First-principles data

We ran r2SCAN+SOC on Mg substituting for Zn (10-fold site) in ZrCu2Zn10 in P-1 (1 in 20) (remark: doubtful: it includes the strain energy of another functional's geometry) and found that its ΔE_sub is 0.53 eV.
When Cl at the O position (ClO) in spinel GeCu2O4 in I41/amd, no. 141 (1 out of 16) is calculated with r2SCAN meta-GGA, the a is 5.642 Å, the c is 10.14 Å, the mean distance between the dopant and its 3 nearest neighbours is 2.284 Å and the change in cell volume per atom is 6.251 %.
When a neutral Ir vacancy (VIr) (4-fold site) in NpIr2Si2 in P4/nmm, no. 129 (40-site supercell) is calculated with GGA-PBEsol (remark: not the ground state), the near-Fermi-level density of states (DOS, window half-width ≈ 0.4 eV) is 1.647 states/eV per atom, the spin polarisation of the electronic states near the Fermi level is 67.53 %, the net magnetic moment of the simulation cell (spin only) is 27.98 μB and the maximum site-projected spin moment is 3.343 μB.
When Mn at the Cu position (MnCu) in Hf4Ir3Cu in Pmm2, no. 25 (1 out of 4) is calculated with GGA-PBEsol, the ΔE_sub is 0.84 eV.
When a neutral Ni vacancy (VNi) (next to 8 Ni and 4 Sb) in CoNi6Sb in P4/mmm, no. 123 (32-site supercell) is calculated with rMS-RPBEl, the near-Fermi-level density of states (DOS, window half-width ≈ 0.4 eV) is 0.887 states/eV per atom, the spin polarisation of the electronic states near the Fermi level is -53.83 %, the net magnetic moment of the simulation cell (spin only) is 17.97 μB and the maximum site-projected spin moment is 1.939 μB.
We ran SevenNet-l3i5 (machine-learned potential) on Ca2PtPd in Fm-3m and found that its mean atomic volume is 21.7 Å^3/atom.
We ran GAM on Si substituting for As (site 3 of 5) in In3Al3PAs5 in Pm (1 in 10) (remark: doubtful: the moment doesn't fit the electron count, so bands are partly filled on this k-mesh) and found that its net magnetic moment of the simulation cell (spin only) is 0.554 μB and its maximum site-projected spin moment is 0.077 μB.
We ran GGA-PBEsol on P at the Te position (PTe) in Y5Te in P4/mmm, no. 123 (1 out of 4) and found that its near-Fermi-level density of states (DOS, window half-width ≈ 0.4 eV) is 1.313 states/eV per atom.
We ran GGA-PBEsol on a film with its surfaces parallel to the (11-20) planes of ordered Ga0.25Al0.75P0.75As0.25 (thickness t ≈ 10 Å (ordered-cell indices)) and found that its electron affinity is 4.02 eV.
We ran vdW-DF-cx on the (10-10) surface of VIr3 in P63/mmc, no. 194 (9.4 Å thick) and found that its near-Fermi-level density of states (DOS, window half-width ≈ 0.2 eV) is 0.769 states/eV per atom.
We ran r2SCAN meta-GGA on ordered Ba2C2Br0.5Cl0.5 in C2, no. 5 and found that its mean atomic volume is 27.3 Å^3/atom.
When Cs2SnCl3Br in I4mm is calculated with r2SCAN meta-GGA, the E_f is -1.78 eV per atom.
When a neutral Rb vacancy (VRb) (13-fold site) in Rb5RhSeO2 in P4/mmm, no. 123 (36-site supercell) is calculated with r2SCAN meta-GGA, the maximum host-atom displacement Δr_max is 0.713 Å.
We ran r2SCAN meta-GGA on the neutral Ti self-interstitial (Ti_i) in CaMg2Ti2O7 in Imm2, no. 44 (24-site supercell) and found that its maximum host-atom displacement Δr_max is 0.970 Å.
We ran HSE12s on the (101) surface of Ti2Ru3Ga in P4/mmm, no. 123 (11.5 Å thick) and found that its WF is 3.74 eV.
We ran optB88-vdW on La2Cu2O5 in Pbam, no. 55 and found that its near-Fermi-level density of states (DOS, window half-width ≈ 0.4 eV) is 0.246 states/eV per atom.
We ran HSE06 hybrid DFT on Ca3IrIn3Ge2 in P-62m, no. 189 and found that its near-Fermi-level density of states (DOS, window half-width ≈ 0.2 eV) is 0.526 states/eV per atom.
When a neutral La vacancy (VLa) in BaMg2LaCo in P4/mmm, no. 123 (30-site supercell) is calculated with r2SCAN meta-GGA, the near-Fermi-level density of states (DOS, window half-width ≈ 0.4 eV) is 0.747 states/eV per atom.
When Cr at the W position (CrW) in HfWSi in Pnma, no. 62 (1 out of 8) is calculated with GAM, the near-Fermi-level density of states (DOS, window half-width ≈ 0.4 eV) is 0.457 states/eV per atom.
We ran HSE06 hybrid DFT on the (110) surface of Ca5Zn4Ge in P4/mmm, no. 123 (7.6 Å thick) and found that its near-Fermi-level density of states (DOS, window half-width ≈ 0.2 eV) is 0.569 states/eV per atom.
We ran r2SCAN meta-GGA on the (101) surface of Ti5NiGa4 in P4/mmm, no. 123 (11.0 Å thick) and found that its magnetization M is 0.17 μB/atom.
When the (110) surface of SrMg3La2 in P4/mmm (11.3 Å film) is calculated with MS1, the WF is 2.94 eV.
When SrMgInAl2 in Imm2 is calculated with HSE06 hybrid DFT, the near-Fermi-level density of states (DOS, window half-width ≈ 0.4 eV) is 0.241 states/eV per atom.
When the (0001) surface of Sc2Ni6Si in P-3m1, no. 164 (5.3 Å thick) is calculated with HSE06 hybrid DFT, the near-Fermi-level density of states (DOS, window half-width ≈ 0.2 eV) is 0.465 states/eV per atom.